Calculated properties

| compound | space group | system | theory | remark | spin density integrated over the atom's Voronoi cell [electrons] | Np↑ − Np↓ in the atom's PAW sphere [electrons] | d-orbital spin population in the atom's PAW sphere [electrons] |
|---|---|---|---|---|---|---|---|
| monoclinic HfO2 | P21/c | Ba on Hf's site next to a vacancy of O, charge +1, spin 1/2, on the O site with 3 Hf at a mean 2.08 Å, about C1 symmetry, nucleus: Hf with 7 O at 2.05 to 2.26 Å, 2.25 Å from the atom with the most spin | HSE06 | this charge is never the stable one | -0.007 | -0.001 | -0.007 |